Compound; Space group; Theory; Result
Bi2GeS4; R-3m; the study of doping limits (r²SCAN+rVV10, against HSE06's band edges); "CBM energy minus n-type Fermi-level pinning energy 0.62 eV; E_F − E_V at the p-type doping limit 1.11 eV"
monoclinic Al3TeS2; #8; the study of doping limits (r²SCAN+rVV10, against HSE06's band edges); CBM energy minus n-type Fermi-level pinning energy -0.55 eV
orthorhombic MoSeS (molybdenum sulfide selenide); #51; the study of doping limits (r²SCAN+rVV10, against HSE06's band edges); CBM energy minus n-type Fermi-level pinning energy -1.12 eV
κ-gallium(III) oxide; #33; the study of doping limits (r²SCAN, against HSE06's band edges); "CBM energy minus n-type Fermi-level pinning energy -0.49 eV; E_F − E_V at the p-type doping limit 1.64 eV; lower of the n-type and p-type doping limits -0.49 eV"